DFT results

gaseous PdCl2, name: palladium dichloride; ωB97X-D3(BJ); net Hirshfeld charge on the Pd atom 0.69 e; q_Hirshfeld per Cl atom -0.35 e; unpaired spin population on palladium from Hirshfeld analysis 1.41; per-atom Cl Hirshfeld spin population 0.29
gaseous acnac, name: the neutral radical of the 4-methylamino-3-penten-2-onato ligand; PBE0-D3(BJ)//ωB97X-D3(BJ) (remark: not checked against measurements); vertical IP 8.70 eV; IE_ad (rearranged cation structure) 5.96 eV; vertical electron affinity (VEA) 1.80 eV; E(neutral) − E(anion) at the anion's equilibrium geometry 2.49 eV
gas-phase reaction Ti(CH2Ph)(NMe2)3 → Ti(NMe2)3 + CH2Ph; a collision-limit estimate on r2SCAN-D4//PBE0-D3(BJ) (remark: not checked against measurements); log10(k∞,max/s⁻¹) at 200 °C -5.8; log10(k∞,max/s⁻¹) at 300 °C -1.3; log10(k∞,max/s⁻¹) at 400 °C 1.9
amorphous TiO2 surface bearing 4.1 OH groups per nm², full inhibitor layer of ethanol (bound by EtOH + OH* → C2H5O* + H2O), 4.1 molecules per nm² in a 1.46 nm² surface cell; rev-vdW-DF2//r2SCAN+rVV10 (remark: r2SCAN+rVV10 missed its lab check on layers' densities and losses; one patch of a glass that a learned potential made; sensitive to the site); reaction energy per molecule, averaged over the layer -0.14 eV; adsorption reaction energy of the weakest-bound molecule in the layer (negative = exothermic) 0.07 eV
Co/Si-terminated CoSi(100) with one Co atom 0.9 Å below the surface replaced by C, C moves off-site on relaxation; RPBE on rescaled rev-vdW-DF2 geometries (remark: the same calculation in rev-vdW-DF2 missed its lab check on pure metals; the clean slab may be magnetic); substitutional incorporation energy of C from CH4 gas, with 2 H2 released and the displaced Co placed in ferromagnetic solid Co 4.30 eV
monoclinic (P21/c) Hf0.5Zr0.5O2, stress-free, one quasi-random Hf16Zr16O64 cell; DFT-PBEsol (remark: not checked against measurements); mean electronic dielectric constant 5.13
beta-Si3N4 (space group P63/m), C on N's site next to interstitial O, charge +2, spin 1/2, on the N site with 3 Si at a mean 1.73 Å, about C1 symmetry, nucleus: Si with 3 N at 1.67 to 1.70 Å and 1 O at 1.78 Å, 2.62 Å from the atom with the most spin; DD-PBE0 on HSE06 geometries (remark: the isotropic part lacks core polarization); isotropic hyperfine constant a(²⁹Si) -31.4 MHz; ²⁹Si dipolar hyperfine coupling T (A∥ = a_iso + 2T) -2.77 MHz
amorphous InGaZnO_x (In/Ga/Zn molar ratio 1/2/1), Zn atom (neighbours O at 1.92, 1.94 and 2.01 Å; H at 1.67 Å; nearest metal Zn at 2.98 Å; 1.67 Å from the defect) at interstitial H (charge -1; as H on metal; nearest metals Zn at 1.7 Å, Ga at 1.9 Å, Zn at 2.6 Å, Ga at 2.9 Å and In at 3.0 Å); DFT-r2SCAN (remark: not checked against measurements; a learned potential made the glass; usually not the lowest form at this charge; includes a lasting rearrangement of the glass; without the cell's charged background, about 0.2 eV higher per unit of positive charge; with the core hole its sign may differ); initial-state Zn 1s core-level binding energy shift relative to the Zn average in the defect-free film 0.08 eV; initial-state Zn 1s core-level shift (CLS) from the same atom's binding energy in the pristine structure 0.10 eV
(31-40) 180° domain wall in wurtzite AlN, IDB* model, kink interval 3½ cells, step mechanism: kink motion, biaxial strain (in the plane perpendicular to the polarization axis): -4%; LDA on r2SCAN+rVV10 geometries (remark: not checked against measurements); σDW 356.3 mJ/m²; barrier to domain-wall propagation by one step, whole wall moving together 221.5 mJ/m²
glassy In2O3, O atom (bonded to 4 In; 3.56 Å from the defect) at interstitial H (charge -1; as H on metal; nearest metals In at 1.8 Å, In at 2.0 Å, In at 2.8 Å, In at 3.2 Å and In at 3.3 Å); DFT-r2SCAN (remark: such values missed their lab check; a learned potential made the glass; usually not the lowest form at this charge; the sign means little, as η is near 1); NQCC C_Q for ¹⁷O 1.45 MHz; EFG asymmetry parameter η 0.92
HfSiO4 (space group I41/amd), vacancy of Si, net spin 2 μB at charge 0 and 1 μB at charge -1; DFT-r2SCAN (remark: the same atoms are lower as another defect; such values missed their lab check); PL band width W(0 K) for electron capture by the 0 state 0.63 eV
unsaturated Ge bond with Ge_2Si back-bonds near the SiO2/Si0.25Ge0.75(001) interface, Si0.25Ge0.75 being strain-free, 0.5 Å into the Si0.25Ge0.75 from interface 2, total charge 0, reaction: Ge• + H2O → Ge-OH + H; DFT-r2SCAN (remark: one path at one site in one model; the released atom ends up bonded, not free; only H's modes are counted; not checked against measurements); ZPE correction to the forward barrier (H) -0.209 eV; zero-point energy of the transition state minus that of the reactant state, with deuterium -0.148 eV; zero-point shift of the backward barrier, protium -0.105 eV; zero-point vibrational energy correction to the reverse activation barrier, deuterium isotope -0.074 eV; zero-point energy correction to the reaction energy, with hydrogen -0.104 eV; ZPE correction to ΔE_rxn with D in place of H -0.074 eV